Calculated properties

| Compound | Space group | System | Functional | Specific surface energy [J/m²] |
|---|---|---|---|---|
| tetragonal AgInSnSe$_{4}$ | I$\bar{4}$ | (110)-oriented surface | r²SCAN+rVV10 | 0.65 |
| tetragonal InNbO$_{2}$F | P4/mmm | (001)-oriented surface | r2SCAN | 0.27 |
| rhombohedral TaNb$_{6}$Al | R$\bar{3}$m | (13$\bar{4}$1)-oriented surface | r2SCAN | 2.46 |
| trigonal Sr$_{3}$LaAgMn$_{2}$O$_{9}$ | P321 | (10$\bar{1}$0)-oriented surface | r2SCAN | 1.50 |
| monoclinic ordered Cs$_{2}$TeSe$_{1.5}$S$_{0.5}$ | Pm | (021)-oriented surface | r²SCAN+rVV10 | 0.31 |
| orthorhombic Cu$_{6}$Zn$_{6}$Al | Fmm2 | (110)-oriented surface | r2SCAN | 1.53 |
| tetragonal Fe$_{3}$Co$_{2}$Ir$_{3}$ | P4/mmm | (103)-oriented surface | r2SCAN | 2.49 |
| monoclinic Ga$_{4}$SnO$_{8}$ | C2/m | (20$\bar{1}$)-oriented surface | r2SCAN | 0.83 |